DFT results

When the gas-phase dissociative electron attachment e⁻ + MoO2I → MoO2 + I⁻ is calculated with CCSD(T)//ωB97X-D3(BJ) (remark: not checked against measurements; some of this molecule's thresholds have a large triples correction), the thermochemical onset at 0 K is 0.30 eV.
When the gas-phase dissociative electron attachment e⁻ + OH → O + H⁻ is calculated with CCSD(T)//ωB97X-D3(BJ) (remark: not checked against measurements), the thermochemical onset at 0 K is 3.62 eV.
We ran PBE0-D3(BJ)//ωB97X-D3(BJ) on the gas-phase ion-pair formation e⁻ + Hf(NH2)3 → Hf(NH2)2⁺ + NH2⁻ + e⁻ (remark: not checked against measurements) and found that its thermochemical onset at 0 K is 9.95 eV.
When electron-impact ion-pair formation from gas-phase PtO3 giving PtO2⁺ and O⁻ is calculated with CCSD(T)//ωB97X-D3(BJ) (remark: not checked against measurements; some of this molecule's thresholds have a large triples correction), the thermochemical onset at 0 K is 12.71 eV.
When the gas-phase DI channel e⁻ + RuI(CO)3 → 2e⁻ + Ru(CO)3⁺ + I is calculated with PBE0-D3(BJ)//ωB97X-D3(BJ) (remark: not checked against measurements), the thermochemical onset at 0 K is 10.04 eV.
When the gas-phase DEA reaction IrO2(OH)2 + e⁻ → IrO(OH)2 + O⁻ is calculated with B2GP-PLYP-D3(BJ)//ωB97X-D3(BJ) (remark: not checked against measurements), the thermochemical onset at 0 K is 1.89 eV.
We ran PBE0-D3(BJ)//ωB97X-D3(BJ) on the gas-phase dissociative ionization e⁻ + SiMe2(OSiMe3) → SiMe2 + OSiMe3⁺ (rearranged) + 2 e⁻ (remark: not checked against measurements) and found that its thermochemical onset at 0 K is 10.62 eV.
We ran CCSD(T)//ωB97X-D3(BJ) on the gas-phase dissociative electron attachment e⁻ + Al(vinyl)Cl2 → AlCl2 + C2H3⁻ (remark: not checked against measurements) and found that its thermochemical onset at 0 K is 3.28 eV.
When the gas-phase dissociative electron attachment e⁻ + TeHF → TeF⁻ + H is calculated with PBE0-D3(BJ)//ωB97X-D3(BJ) (remark: not checked against measurements), the thermochemical onset at 0 K is 0.47 eV.
We ran PBE0-D3(BJ)//ωB97X-D3(BJ) on the gas-phase ion-pair formation e⁻ + Si(SiMe3)Cl2 → SiCl2⁻ + SiMe3⁺ + e⁻ (remark: not checked against measurements) and found that its thermochemical onset at 0 K is 6.88 eV.
When the gas-phase dissociative ionization e⁻ + AlMe2(PH3) → AlMe2⁺ + PH3 + 2 e⁻ is calculated with ωB97M-V//ωB97X-D3(BJ) (remark: not checked against measurements), the thermochemical onset at 0 K is 6.32 eV.
We ran PBE0-D3(BJ)//ωB97X-D3(BJ) on the gas-phase dissociative ionization e⁻ + W(iPr)Cl5 → WCl5 + iPr⁺ + 2 e⁻ (remark: not checked against measurements) and found that its thermochemical onset at 0 K is 8.13 eV.